| Crystal | Symmetry | Case | Method | Remark | Result |
|---|---|---|---|---|---|
| a free-standing (010) film of 6 cation layers cut from polar orthorhombic (Pca21) HfO2 | - | polar axis c, 2×1 cell, bare, doped with 2 Gd for Hf and 1 O vacancy per 53 Å² cell, dopants in the middle layers | r2SCAN+rVV10 | not checked against measurements; includes the doped film's leaving its phase | avg. effective CN of Gd 6.9; mean Gd bond distance 2.296 Å; average Bader charge of Gd 2.10 e; nearest-neighbor Gd–Gd distance 3.54 Å; closest Gd-to-O-vacancy distance 2.18 Å; average change in bond vectors far from the dopants 0.28 Å |
| amorphous InGaZnO_x (In/Ga/Zn molar ratio 1/1/2) | - | O atom (bonded to 2 In and 2 Zn; 2.90 Å from the defect) at an O vacancy with one H 3.4 Å away (charge -1; as H on metal; the missing O was bonded to 1 Ga and 3 Zn; the metals nearest to the vacant site are Zn at 1.5 Å, Ga at 1.6 Å, Zn at 2.8 Å, Zn at 3.3 Å and Zn at 3.4 Å) | r2SCAN | such values missed their lab check; a learned potential made the glass; metals trap two of the electrons, and in HSE06 such forms are almost never as stable as charge +1 | ¹⁷O NMR quadrupolar coupling parameter C_Q 2.02 MHz; η_Q 0.62 |
| a single Mn adatom on monolayer 1T-ZrS2 | - | - | r2SCAN+rVV10 | this method missed its lab check on barriers; may depend on the cell and k-mesh | adatom migration barrier for hopping in the most favourable direction 0.667 eV |
| hydrolytic cleavage of the silicon–oxygen bond of the SiO2 model compound SiF3-OSi(OH)3 by H2O in an aqueous medium | - | 4 further explicit waters, in pure water, associative path | ωB97M-V/SMD//B3LYP-D4 | this method missed its lab check; the change with temperature is unreliable | Δ‡G at 80 °C (greatest increase from the reactants or any preceding local minimum) 46.0 kJ/mol; common logarithm of the transition-state theory (TST) rate per bond per second in pure water at 80 °C 6.1; Δ‡G at 160 °C (greatest increase from the reactants or any preceding local minimum) 62.0 kJ/mol; common logarithm of the transition-state theory (TST) rate per bond per second in pure water at 160 °C 5.5 |
| gas-phase adduct of Al(CH3)ClF with HF preceding protonolysis to AlClF2 and CH4 | - | singlet | PBE0-D3(BJ)//ωB97X-D3(BJ) | not checked against measurements | ΔH(298 K) relative to separated reactants -51.2 kJ/mol |
| monoclinic ZrO2 | P21/c | C on O's site next to Hf on Zr's site, charge +1, spin 1/2, on the O site with 3 Zr at a mean 2.09 Å, about C1 symmetry, nucleus: Zr with 7 O at 2.04 to 2.29 Å, 3.15 Å from the atom with the most spin | r2SCAN on HSE06 geometries | the isotropic part lacks core polarization; in a test radical the isotropic part was over 25% off the all-electron value | ⁹¹Zr anisotropic hyperfine coupling constant b (A∥ = a + 2b) -2.00 MHz |
| loss of a C atom from CHCHCHC* to the Rh(100) surface, leaving CHCHCH* + C* | - | - | r2SCAN+rVV10//rev-vdW-DF2 | not checked against measurements | energy of reaction with all species adsorbed separately -0.71 eV |
| HfZrO4 | Pc | Si on Hf's site next to W on Hf's site, polar orthorhombic phase, Hf and Zr in alternate (001) planes, charge -1, spin 3/2, about C1 symmetry, nucleus: O with 1 Zr at 2.09 Å, 1 W at 2.13 Å and 1 Hf at 2.14 Å, 2.13 Å from the atom with the most spin | r2SCAN on HSE06 geometries | - | atomic spin population (Voronoi partitioning) 0.100 electrons |
| gas-phase protolysis Ir(Me-amd)(CO)2 + HCOOH → Ir(HCOO)(CO)2 + HMe-amd | - | HMe-amd: N,N'-dimethylacetamidine, Me-amd: N,N'-dimethylacetamidinate | ωB97X-D3(BJ) | - | d(Ir-N) for the reacting bond of reactant 1 2.08 Å; Mayer bond order of the reacting Ir-N bond in the first reactant 1.02; q_Hirshfeld(Ir) in the first reactant 0.06 e; length of the hydrogen–oxygen bond that reacts in the second reactant 0.97 Å; H-O Mayer BO (reacting bond, reactant 2) 0.95 |
| rearranged form of bare monoclinic HfO2(001), then modified (added HCl: 0.9 per nm²) | - | recoil ejection of Hf from the surface, kick along the outward normal to the Hf atom, which has 5 Hf-O and 1 Hf-Cl bonds to the surface and lies 1.97 Å below the highest atom, 1.06 nm² cell at 0 K, one trajectory after a recoil of 17.58 eV, the departing fragment being the kicked atoms with any ligands that hung on them, less any that have broken away | r2SCAN molecular dynamics | may be off, as the trajectory didn't conserve energy well | perpendicular kinetic energy of the ejecting fragment, t = 112.3 fs 3.04 eV; perpendicular kinetic energy of the ejecting fragment, t = 145.3 fs 1.68 eV; perpendicular kinetic energy of the ejecting fragment, t = 182.8 fs 1.52 eV; perpendicular kinetic energy of the ejecting fragment, t = 224.8 fs 1.10 eV |
| interstitial H in amorphous In-Sn-Zn oxide (In:Sn:Zn = 4:1:1) | - | mean over samples | HISS + transition-state theory with r2SCAN prefactors | a learned potential made the glass; the activation energy is too high, to judge by measurements on In-Ga-Zn oxides | log10 D_eff [cm²/s] (T = 100 °C, E_F = CBM, trapping at q = -1) -19.3; log10 D_eff [cm²/s] (T = 200 °C, E_F = CBM, trapping at q = -1) -15.4; log10 D_eff [cm²/s] (T = 300 °C, E_F = CBM, trapping at q = -1) -12.9; log10 D_eff [cm²/s] (T = 400 °C, E_F = CBM, trapping at q = -1) -11.1 |
| hexagonal La2O3 | No. 164 | complex formed by a native O interstitial and a Hf-on-La substitution, charge 0, spin 1/2, about Cs symmetry, nucleus: La with 7 O at 2.33 to 2.92 Å, 5.27 Å from the atom with the most spin | r2SCAN on HSE06 geometries | this charge is never the stable one; the isotropic part lacks core polarization | isotropic part of the ¹³⁹La hyperfine tensor -6.17 MHz; axial component T of the ¹³⁹La A-tensor (A∥ = a_iso + 2T) 0.55 MHz |